When KSbSe2 in P2/c is calculated with PBE, the average electron effective mass is 0.39 m_0.